{"formula": "WZ Al0.67Sc0.33N(0001) between (0001)-oriented ruthenium plates with no voltage across them", "case": "8 cation planes thick, ordered alloy with zigzag chains of the rarer cation, hcp Ru strained to fit the film, abrupt single-domain model, with 1/3 N removed for each outermost cation at its top interface, polarized away from the top interface", "xc": "PBEsol with a finer k-mesh on r²SCAN+rVV10 geometries", "remark": "not checked against measurements; includes any change in the interface's reconstruction", "energy change from the stoichiometric interface (relative to N2 at 0 K, uncorrected) [eV per N removed]": 1.76}